Simulation summary

## InGaNAs (R3m), (11-20) surface, 3.7 Å film
GGA-PBEsol results
valence band maximum below the vacuum level: 5.31 eV

## CoVO4 (C2/m), (100) surface, 16.6 Å film
BEEF-vdW results
valence band maximum below the vacuum level: 7.98 eV

## GaBNP, In substituting for Ga in a sheet, 1 in 8
DFT-LDA results
valence band maximum below the vacuum level: 5.78 eV

## cubic AuSr2Sb (Fm-3m, #225), (110) facet, slab thickness = 13.7 Å
GGA-PBEsol results
valence band maximum below the vacuum level: 3.18 eV

## lambda-manganese dioxide, (001) facet, slab thickness = 6.0 Å
HSE results
remark: not the ground state
valence band maximum below the vacuum level: 7.35 eV

## hexagonal BiCuCa (P63mc, #186), (10-10) facet, slab thickness = 8.0 Å
r²SCAN results
valence band maximum below the vacuum level: 3.93 eV

## orthorhombic silver aluminum oxide (Pna21, #33), (100) facet, slab thickness = 5.3 Å
r2SCAN+D3(BJ)-ATM results
valence band maximum below the vacuum level: 5.66 eV

## monoclinic InAgSeTe (Cc, #9), (010) facet, slab thickness = 4.4 Å
WC results
valence band maximum below the vacuum level: 5.55 eV

## monoclinic RhSbSe4 (C2/m, #12), atomically thin sheet, 1-layer
HSE06+D3 results
valence band maximum below the vacuum level: 6.15 eV

## InGaSb2 (I-42d), (110) surface, 13.4 Å film
MS-PBEl results
valence band maximum below the vacuum level: 4.48 eV

## tetragonal ordered Cd0.4Hg0.4Zn0.2Se (I-4m2, #119), (100) facet, slab thickness = 6.4 Å
HISS results
valence band maximum below the vacuum level: 6.01 eV

## tetragonal calcium silicon nitride (I-42d, #122), (110) facet, slab thickness = 5.5 Å
HSEsol results
valence band maximum below the vacuum level: 4.89 eV